Compound & Case & Theory & Remark & Defect density threshold for 10% suppression of κ$_{ph}$ at T = 300 K [per cm³] & Defect density threshold for 50% suppression of κ$_{ph}$ at T = 300 K [per cm³] \\
\hline
sapphire (alumina) & silicon at an interstitial site (Si$_{i}$), defects of charge +2, no scattering by free electrons or holes, mean over crystal directions & PBEsol (partly with r2SCAN force constants) + T-matrix and Boltzmann transport & the same calculation in r2SCAN missed its lab check on dopants that give free carriers; the defect's scattering is probably a little low & 1.6e+19 & 2.4e+20 \\